{"formula": "Ca3IrN3", "sg": "Cmcm", "case": "at 600 K", "xc": "r2SCAN", "lattice thermal conductivity within one 100 nm grain (a) [W/(m K)]": 2.0, "lattice thermal conductivity within one 100 nm grain (b) [W/(m K)]": 1.9, "lattice thermal conductivity within one 100 nm grain (c) [W/(m K)]": 2.6}
{"formula": "Zn2Mn3O8", "sg": "P63mc", "case": "calculated at 300 K", "xc": "r2SCAN+U", "lattice thermal conductivity within one 100 nm grain (a) [W/(m K)]": 9.0, "lattice thermal conductivity within one 100 nm grain (b) [W/(m K)]": 9.0, "lattice thermal conductivity within one 100 nm grain (c) [W/(m K)]": 4.5}